According to r2SCAN with half a core hole, an O atom (neighbours Ga at 1.84 Å (which has 5 O), Ga at 1.93 Å (5 O), Ga at 2.07 Å (5 O)) in amorphous ternary oxide containing indium and gallium in a mole ratio of 1 to 2 (no defects, quench #1, broadening = 1 eV, energy calibrated to expt. ZnO peak) (remark: such values missed their lab check; a learned potential made the glass) has an O K-edge onset energy (σ = 0.25 Mb) of 532.56 eV, a spectral centroid Ec of the oxygen K-edge absorption in the range 528 to 548 eV of 539.21 eV, an O K-edge NEXAFS peak position (1st of 2) of 537.3 eV and an energy of the 2nd of 2 maxima in the oxygen K-edge X-ray absorption spectrum of 544.8 eV.
According to r2SCAN+rVV10, the etch step (*GeF)(*Si)2SiF + F2(g) → (*Si)2SiF2 + *GeF2 (F2 breaking the Si-Ge dimer bond) on Si0.5Ge0.5(100)-(2×1):F (one F per dimer atom) (scission of the 2.47 Å bond at the Si center initially coordinated by one F (1.59 Å), two Si (2.35, 2.35 Å) and one Ge (2.47 Å), 1.22 nm² cell) (remark: one random arrangement of the alloy) has a change in outward dipole moment per cell after the reaction step and removal of any gaseous product, relative to the surface before the step of -0.02 e Å.
At the optB88-vdW//rev-vdW-DF2 level, AlHCp adsorbed on Al-terminated NiAl(100) (remark: the same calculation in rev-vdW-DF2 missed its lab check; an adsorbate's ring lies on the surface, and has nearly left its metal) shows a formation energy (reference species: Al(s), CH4(g), H2(g)) of 3.41 eV.
At the ωB97M(2) with measured sublimation enthalpies and rev-vdW-DF2's formation energy of the solid level, the reaction Mo((CH3)3CN)2(N(CH3)2)2(g) + Si2H6(g) → MoSi2(s) + 2 (CH3)3CNH2(g) + 2 CH3NCH2(g) + 2 H2(g) (remark: the same calculation in ωB97M-V missed its lab check) shows a ΔHr at 298 K of -1.74 eV.
According to rev-vdW-DF2, the reaction H2* → 2 H* on Mo(321) precovered with 6.3 I per nm² (1.11 nm² cell) (remark: not checked against measurements; an adsorbed state may be short-lived) has a surface reaction energy ΔE, each adsorbate in its own cell of -1.15 eV.
According to RPBE, a Pt adatom on Cu(110) (remark: the same calculation in r2SCAN+rVV10 missed its lab check on metal adatoms) has an adsorption energy relative to the free atom (negative = bound) of -4.734 eV.
According to HSE06 hybrid DFT, O-site N near the a-HfO2/a-InGaZn4O7 interface (at a depth of 2.8 Å in amorphous HfO2 from interface 2, with 3 Hf and 1 Zn nearest neighbors) (remark: one site in one model) has a total spin magnetisation in charge state 0 of 1 μ_B, a distance from the N atom to its nearest bonded neighbor, Zn, in the 0 charge state of 1.915 Å, an IAO partial charge on N (charge state 0) of -0.92 e and a Hirshfeld spin population of the most spin-polarized atom, N, charge state 0 of 0.54 μ_B.
At the RPBE//r2SCAN+rVV10 level, the reaction Al* + 3 F* + 2 SiH4(g) → Al vacancy + AlH2F(g) + 2 SiH3F(g) at a top Al atom (originally bonded to 6 F) on α-AlF3(01-12) at its sixfold site (1.92 nm² cell) (remark: r2SCAN+rVV10 missed its lab check on which materials etch) shows an overall reaction energy per atom removed of 4.46 eV.
According to RPBE on r2SCAN+rVV10 geometries, an MFM capacitor at V = 0 (film: Pca21 HfO2 (001), both electrodes: Hf (0001)) (8 cation monolayers, misfit taken up by straining the hcp Hf, atomically abrupt interfaces, no domain walls, polarization referred to the cubic fluorite structure) (remark: not checked against measurements; the electrode is strained by up to 5.6%) has an E⊥ in the film (normal to the film plane, negative if opposing P) of 3.5 MV/cm.
At the r2SCAN on HSE06 geometries level, the Mg_{Al}-Ga_{Al} complex in theta-Al2O3 [C2/m] (charge +1, spin 1, on the Al site with 4 O at a mean 1.77 Å and the Al site with 6 O at a mean 1.93 Å, about C1 symmetry, nucleus: O with 2 Al at 1.83 to 1.97 Å and 1 Mg at 2.10 Å, 3.18 Å from the atom with the most spin) (remark: in a test radical the isotropic part was over 25% off the all-electron value) shows an isotropic hyperfine parameter a for ¹⁷O of -37.4 MHz and an anisotropic ¹⁷O hyperfine coupling constant b (A∥ = a + 2b) of -46.8 MHz.
According to ωB97M-V/SMD//B3LYP-D4 with no outer waters, [WO2(C3H2O4)(OH)2]2- + C3H4O4 = [WO2(C3H2O4)2]2- + 2 H2O (aqueous) (ligand, in any protonation state: malonate) (remark: not checked against measurements, and ωB97M-V/SMD's mean absolute error on binding constants is 9.3 log units) has a log Keq at 25 °C of 6.1 and a standard Gibbs free energy change for the reaction at 25 °C of -34.8 kJ/mol.
At the HSE06 on r2SCAN geometries level, an O atom (neighbours Ga at 1.81 Å (which has 4 O), Zn at 1.91 Å (4 O), Zn at 1.93 Å (4 O); 3.2 Å from the defect) at an O vacancy holding one H (charge +1; as H on metal; the missing O was bonded to 2 Ga and 1 Zn; nearest metals Ga at 1.8 Å, Ga at 1.9 Å, Zn at 2.6 Å, Zn at 2.9 Å and Ga at 3.3 Å) in amorphous ternary oxide containing gallium and zinc in a mole ratio of 1 to 1 (remark: such values missed their lab check; a learned potential made the glass) shows a C_Q(¹⁷O) of 5.42 MHz and a quadrupole asymmetry parameter η of 0.27.